hydroxylated monoclinic HfO2(-111), with 2.3 terminal OH and 2.3 bridging OH per nm², C atom (in C4H12NSi; bonded to 2 H, N and C; one of 2 alike) of the adsorbed product of the step O-H* + SiH2(NEt2)2 → O-SiH2(NEt2)* + HNEt2, coverage 0.76 per nm² by r2SCAN ΔSCF on r2SCAN+rVV10 geometries (remark: not checked against measurements; the product may have lower forms) -> C 1s CLS relative to the free SiH2(NEt2)2 molecule, C bound to 2 H, N and C -0.74 eV, initial-state part of the C 1s shift (relative to C bonded to 2 H, N and C in gaseous SiH2(NEt2)2) 0.46 eV, final-state (screening) part of the C 1s shift (relative to C bonded to 2 H, N and C in gaseous SiH2(NEt2)2) -1.20 eV
bare Ru(0001), C atom (bonded to O and Co; one of 2 alike) of intact adsorbed dicobalt hexacarbonyl tert-butylacetylene, coverage 0.63 per nm² by r2SCAN ΔSCF on r2SCAN+rVV10 geometries (remark: not checked against measurements; partly dissociated, with a bond stretched by over 18%) -> core-level C 1s binding-energy shift (relative to C bonded to O and Co in gaseous CCTBA, a mean over 6 such atoms, after adding the adsorbate-free surface's work function) -2.29 eV, initial-state part of the C 1s shift (relative to C bonded to O and Co in gaseous CCTBA, a mean over 6 such atoms, after adding the adsorbate-free surface's work function) -0.09 eV, final-state (screening) part of the C 1s shift (relative to C bonded to O and Co in gaseous CCTBA, a mean over 6 such atoms, after adding the adsorbate-free surface's work function) -2.20 eV
OH-terminated α-cristobalite SiO$_2$(101) bearing 4.9 single Si–OH groups per square nanometer, C atom (in a molecule with no bond to the surface; bonded to 4 C; one of 2 alike) of intact adsorbed 2,2,6,6-tetramethyl-3,5-heptanedione (enol), coverage 0.61 × 10¹⁴ cm⁻² by r2SCAN ΔSCF on r2SCAN+rVV10 geometries (remark: not checked against measurements) -> core-level C 1s binding-energy shift (relative to C bonded to 4 C in gaseous Hthd, a mean over 2 such atoms) 0.20 eV, initial-state part of the C 1s shift (relative to C bonded to 4 C in gaseous Hthd, a mean over 2 such atoms) 0.78 eV, final-state (screening) part of the C 1s shift (relative to C bonded to 4 C in gaseous Hthd, a mean over 2 such atoms) -0.58 eV
bare Cu(111), C atom (bonded to 2 H and 2 C; one of 2 alike) of intact adsorbed BuNH2, coverage 1.14 per nm² by PBEsol ΔSCF on r2SCAN+rVV10 geometries (remark: not checked against measurements; the hole is probably overscreened in this small cell) -> core-level C 1s binding-energy shift (relative to C bonded to 2 H and 2 C in gaseous BuNH2, a mean over 2 such atoms, after adding the adsorbate-free surface's work function) -0.58 eV
hydroxylated α-Al2O3(0001), with 15.3 bridging OH per nm², C atom (in a molecule with no bond to the surface; bonded to 3 C and Hf; one of 2 alike) of intact adsorbed Hf(MeCp)2Me(OMe), coverage 0.73 per nm² by PBEsol ΔSCF on r2SCAN+rVV10 geometries (remark: not checked against measurements) -> core-level C 1s binding-energy shift (relative to C bonded to 3 C and Hf in gaseous Hf(MeCp)2Me(OMe)) -0.87 eV
(OH + H)/Si(100)-(2×1) (one pair per dimer, all OH on one side of the row), C atom (in a molecule with no bond to the surface; bonded to 3 H and C; one of 2 alike) of intact adsorbed acetone, coverage 0.85 × 10¹⁴ cm⁻² by PBEsol ΔSCF on r2SCAN+rVV10 geometries (remark: not checked against measurements; the surface is metastable, as it has a lower form; at best metastable, as a reacted form is lower) -> shift in C 1s core-electron binding energy from that of C bonded to 3 H and C in gas-phase acetone -0.34 eV
bare Ir(111) surface, C atom (in C4H12N2Si; bonded to 3 H and N; one of 4 alike) of reacted SiH2(NMe2)2 (split into C4H12N2Si (on Ir) and 2 × H (on Ir)), coverage 0.98 × 10¹⁴ cm⁻² by PBEsol ΔSCF on r2SCAN+rVV10 geometries (remark: not checked against measurements; other products may be lower; the hole is probably overscreened in this small cell; a charge-transfer final state, so the main line may lie higher) -> core-level C 1s binding-energy shift (relative to C bonded to 3 H and N in gaseous SiH2(NMe2)2, after adding the adsorbate-free surface's work function) 0.05 eV
hydroxylated wurtzite ZnO(0001) with a bridging OH density of 5.6 × 10¹⁴ cm⁻², C atom (in C4H10Al; bonded to 3 H and C; 4.0 Å above the adsorbate-free surface's top heavy atom) of reacted AlEt3 (split into C4H10Al (on O) and C2H5 (on Zn)), coverage 0.92 × 10¹⁴ cm⁻² by HSE06 ΔSCF on r2SCAN+rVV10 geometries (remark: not checked against measurements; the slab has an unscreened polarization field; other products may be lower) -> C 1s CLS (zero at C attached to 3 H and C in gas-phase AlEt3) -2.44 eV
amorphous Si$_3$N$_4$ slab with 4.3 F/nm² and 4.3 NH/nm² on its surface, C atom (bonded to H and 2 C; one of 3 alike) of intact adsorbed pyridine, coverage 0.86 × 10¹⁴ cm⁻² by HSE06 ΔSCF on r2SCAN+rVV10 geometries (remark: not checked against measurements; one small patch, and a learned potential made the glass; the surface is metastable, as it has a lower form; less sure, as electrons probably drifted into a level that the hole pulls down) -> C 1s core-electron binding-energy shift relative to C bonded to H and 2 C in pyridine vapor, mean over 3 such atoms 0.49 eV
hydroxylated anatase TiO2(001), with 4.7 terminal OH per nm², C atom (in C4H13N2OTi; bonded to 3 H and N; one of 4 alike) of the adsorbed product of the step O-Ti(NMe2)3* + OH → O-Ti(NMe2)2(OH)* + NMe2 (earlier: Ti(NMe2)4 binds at O-H and loses NMe2 as HNMe2), coverage 0.78 per nm² by r2SCAN ΔSCF on r2SCAN+rVV10 geometries (remark: not checked against measurements; the real surface's full reconstruction is left out; the product may have lower forms) -> carbon 1s core-level binding-energy shift relative to C bonded to 3 H and N in gaseous Ti[N(CH3)2]4, mean of 8 atoms of this kind -0.33 eV, initial-state part of the C 1s shift (relative to C bonded to 3 H and N in gaseous Ti(NMe2)4, a mean over 8 such atoms) 0.57 eV, final-state (screening) part of the C 1s shift (relative to C bonded to 3 H and N in gaseous Ti(NMe2)4, a mean over 8 such atoms) -0.90 eV
clean ($\bar{1}$11)-oriented monoclinic ZrO$_2$ surface, C atom (bonded to 3 H and C; one of 2 alike) of intact adsorbed acetone, coverage 0.75 × 10¹⁴ cm⁻² by PBEsol ΔSCF on r2SCAN+rVV10 geometries (remark: not checked against measurements; a bond of the surface opens) -> shift in C 1s core-electron binding energy from that of C bonded to 3 H and C in gas-phase acetone -1.66 eV
bare Mo(110) surface, C atom (bonded to 3 H and N; one of 4 alike) of intact adsorbed Mo(NtBu)2(NMe2)2, coverage 0.65 × 10¹⁴ cm⁻² by PBEsol ΔSCF on r2SCAN+rVV10 geometries (remark: not checked against measurements; at best metastable, as a reacted form is lower) -> core-level C 1s binding-energy shift (relative to C bonded to 3 H and N in gaseous Mo(NtBu)2(NMe2)2, after adding the adsorbate-free surface's work function) -0.63 eV
clean Ge(100)-p(2×2) surface with asymmetric dimers, C atom (bonded to 3 H and C; 2.1 Å above the adsorbate-free surface's top heavy atom; one of 2 alike) of intact adsorbed AlEt3, coverage 0.78 × 10¹⁴ cm⁻² by HSE06 ΔSCF on r2SCAN+rVV10 geometries (remark: not checked against measurements; at best metastable, as a reacted form is lower) -> C 1s CLS (zero at C attached to 3 H and C in gas-phase AlEt3) -1.42 eV
4H-SiC (space group P63mc), O on C's site next to Si on C's site, 4H polytype, charge 0, on the C site with 4 Si at 1.89 Å, atom: C with 4 Si at 1.91 to 1.92 Å, 3.1 Å from the defect by HSE06 ΔSCF on r2SCAN geometries (remark: such values missed their lab check) -> C 1s BE shift referenced to the same crystallographic site in the pristine host 0.35 eV, C 1s core-level binding energy shift relative to the average over C sites in the perfect crystal 0.33 eV
clean (100) facet of the cubic polymorph of TaN (distorted structure), C atom (bonded to 2 C and 2 Co) of intact adsorbed dicobalt hexacarbonyl tert-butylacetylene, coverage 0.65 × 10¹⁴ cm⁻² by PBEsol ΔSCF on r2SCAN+rVV10 geometries (remark: not checked against measurements; the thin slab distorts; the surface is metastable, as it has a lower form; a lower magnetic state wasn't used; partly dissociated, with a bond stretched by over 18%; the slab is probably too thin, so it may be 0.4 eV off) -> core-level C 1s binding-energy shift (relative to C bonded to 2 C and 2 Co in gaseous CCTBA, after adding the adsorbate-free surface's work function) -3.23 eV
TiN(111), with a full layer of NH in the places of the next N, C atom (in C9H21O3Ti; bonded to 3 H and C; one of 6 alike) of the adsorbed product of the step N-H* + Ti(OiPr)4 → N-Ti(OiPr)3* + iPrOH, coverage 1.08 per nm² by RPBE ΔSCF on r2SCAN+rVV10 geometries (remark: not checked against measurements; an idealized termination; the product may have lower forms; the hole is probably overscreened in this small cell) -> core-level C 1s binding-energy shift (relative to C bonded to 3 H and C in gaseous Ti(OiPr)4, after adding the adsorbate-free surface's work function) -1.55 eV